Simulation summary

Within PBEsol on r²SCAN geometries, vacancy-assisted vanadium migration in AlTa₂C (P6₃/mmc) (substitutional on the Al site, paired with V_Al) (remark: the same calculation in r2SCAN missed its lab check; diffusion in real samples may be far faster) is found to have an equilibrium-vacancy diffusion activation energy with μ_Al set to bulk Al of 4.18 eV.

Within harmonic transition-state theory on rev-vdW-DF2, the reaction Rh(EtCp)(cod)* → Rh(EtCp)* + cod* on Rh(211) precovered with 1.1 (EtCp) per nm² (1.78 nm² cell, cod: 1,5-cyclooctadiene) (remark: this method missed its lab check on clean surfaces' barriers; an adsorbate's ring lies on the surface, and has nearly left its metal; DFT didn't follow the whole path; may be too fast, as any rise to the separated fragments isn't counted) is found to have a decadic logarithm of the forward rate coefficient in s⁻¹ at 200 °C of 11.1, a decadic logarithm of the forward rate coefficient in s⁻¹ at 300 °C of 11.2 and a decadic logarithm of the forward rate coefficient in s⁻¹ at 400 °C of 11.3.

an O vacancy near the interface of SiO₂ on relaxed Si₀.₇₅Ge₀.₂₅(001) (a-SiO₂ side, 0.0 Å from interface 1, site with 2 Si nearest neighbors) was studied in DFT-r2SCAN (remark: one site in one model; shallow levels aren't counted), where its stable charge state q for E_F anywhere in the Si₀.₇₅Ge₀.₂₅ band gap equals 0.00 e.

Within r²SCAN molecular dynamics, a recoiling O atom in Si2N2O (sinoite structure, axes c < b < a, bonded to 2 Si, 200-atom cell at 0 K, kicked along [-0.39 1 -0.21], 48° from pointing at a bonded neighbour, on a line that passes 0.6 Å from the N atom 2.6 Å ahead, one trajectory after a recoil of 22.6 eV) is found to have a potential energy increase ΔU with respect to the ideal lattice after 312.36 fs of 12.90 eV.